Within HSE06, Fe₃O₄F₂ (C2/m) is found to have a magnitude of the largest Fe magnetic moment within atomic spheres of 4.00 μB and a magnitude of the largest O magnetic moment within atomic spheres of 0.14 μB.
Within r2SCAN+rVV10, Ca8As5Se (I-4) is found to have a ratio of absorption cross-section to particle volume for a small sphere suspended in water at wavelengths of 400 to 700 nm of 3.8 μm²/μm³ and a ratio of absorption cross-section to particle volume for a small sphere suspended in water at wavelengths of 700 to 1350 nm of 5.1 μm²/μm³.
MnPtPaO6 (C2/c) was studied in r2SCAN shifted to the HSE06 gap, where its theoretical absorption onset relative to the band gap equals 0.32 eV, its energy at which direct absorption first reaches 10 per micrometre equals 2.31 eV, its optical absorption coefficient for vertical transitions at a wavelength of 589 nm equals 0.00 per μm and its ideal solar cell efficiency η (thickness L = 0.5 μm, direct absorption) equals 14.2 %.
Within r2SCAN, Cs₃Mg₂HgF₉ (P3̄m1) is found to have a Mg–F nearest-neighbor distance of 2.04 angstrom, a Hg–F nearest-neighbor distance of 2.34 angstrom and a Cs–F nearest-neighbor distance of 3.01 angstrom.
LaHfBi3 (Pbcm) was studied in r2SCAN+rVV10, where its DOS(E_F) equals 0.40 per eV per atom.
BaCu3 (R-3m) was studied in r2SCAN, where its plasma frequency equals 4.13 eV, its RMS Fermi velocity equals 5.94 ×10⁵ m/s, its λ × ρ_0 equals 18.8 ×10⁻¹⁶ Ω m², its lowest plasma frequency ω_p equals 2.17 eV, its maximum plasma frequency equals 4.82 eV and its resistivity–mean free path product along the best axis equals 14.9 ×10⁻¹⁶ Ω m².
Within r2SCAN, Zr₂NiZn₆ (P3̄m1) is found to have an abs(C_Q) for Ni of 0.512 MHz, a Ni NQR frequency ν_NQR (highest line) of 0.256 MHz, a principal EFG component V_zz at the Zn site of -1.46 ×10²¹ V/m², an electric field gradient asymmetry η at the zinc nucleus of 0.99, an abs(C_Q) for Zn of 4.32 MHz and a Zn NQR frequency ν_NQR (highest line) of 1.14 MHz.
Within r2SCAN+rVV10, KMnPaSe4 (P21/m) is found to have a heat of formation of -1.3 eV per atom.